Crystal	Case	Functional	Remark	Result
OH-terminated α-cristobalite SiO2(101) with 4.9 OH nm⁻² as single silanols	reaction O-Al(OiPr)2* + H2O → O-Al(OH)(OiPr)* + iPrOH (co-reactant's ligand exchange; following O-H* + Al(OiPr)3 → O-Al(OiPr)2* + iPrOH; the grafted Al is bonded to one O and one OH of the surface), simulation box cross-sectional area: 1.63 nm2	r2SCAN+rVV10	-	ZPE correction to the activation energy relative to the adsorbed state -0.10 eV; zero-point energy of the transition state relative to that of the isolated reactants -0.02 eV; change in zero-point energy upon adsorption, before any reaction 0.08 eV; zero-point contribution to the reaction energy, with reactants and products each at infinite separation 0.07 eV
monoclinic hafnia	H_i, in the q = +1 charge state	r2SCAN + T-matrix	not checked against measurements; the defect's scattering is probably a little low; a charged defect's resonance can depend on the cell's size; the host's anharmonic force constants fit less well than usual	lowest resonance frequency of phonon scattering from scattering phase shifts, sharp and broad resonances alike 8.1 THz